Simulation summary

Crystal, Symmetry, System, Functional, Result
hcp Ag, P63/mmc, +0.5% uniaxial strain along [0001], SCC-DFTB (tight binding), electronic DOS in a window of about ±0.2 eV centered on the Fermi energy 0.353 states/eV per atom; average vF 10.80 10⁵ m/s; strain energy Es 0.208 meV per atom; uniaxial stress σ (positive in tension) 0.428 GPa
ZrC, P63/mmc, initial symmetry P63/mmc, revPBE, electronic DOS in a window of about ±0.2 eV centered on the Fermi energy 0.169 states/eV per atom; average vF 6.059 10⁵ m/s
Zn3TlPAs2, P-6m2, -0.5% equibiaxial strain in (0001), DFT (r2SCAN), electronic DOS in a window of about ±0.2 eV centered on the Fermi energy 0.399 states/eV per atom; strain energy Es 0.484 meV per atom; direction-averaged in-plane stress σip (positive for tension) -0.721 GPa
Ni3PtSi4, Pm, [100]–[010] shear strain: +6.75%, DFT (PBE), electronic DOS in a window of about ±0.2 eV centered on the Fermi energy 0.309 states/eV per atom; strain energy Es 19.62 meV per atom; σ_shear 7.049 GPa
MnFe2, Fmmm, -1.6% equibiaxial strain in (010), DFT (PBE), electronic DOS in a window of about ±0.2 eV centered on the Fermi energy 1.123 states/eV per atom; average vF 3.113 10⁵ m/s; spin polarisation in the vicinity of the Fermi level 46.27 %; maximum site-projected spin moment 2.105 μB; strain energy Es 7.517 meV per atom; direction-averaged in-plane stress σip (positive for tension) -6.975 GPa
Ni3GeO4, Cm, -, rev-vdW-DF2, electronic DOS in a window of about ±0.2 eV centered on the Fermi energy 0.449 states/eV per atom; spin polarisation in the vicinity of the Fermi level -25.06 %; maximum site-projected spin moment 1.426 μB
CuVSSe, Pmm2, "+1% biaxial strain parallel to (001), zero out-of-plane strain", DFT (LDA), electronic DOS in a window of about ±0.2 eV centered on the Fermi energy 0.446 states/eV per atom; average vF 2.524 10⁵ m/s; spin polarisation in the vicinity of the Fermi level 99.55 %; maximum site-projected spin moment 2.224 μB; strain energy Es 2.310 meV per atom; direction-averaged in-plane stress σip (positive for tension) 1.910 GPa
TiCuPtAl, P4mm, -, DFT (LDA), electronic DOS in a window of about ±0.2 eV centered on the Fermi energy 0.730 states/eV per atom; average vF 3.476 10⁵ m/s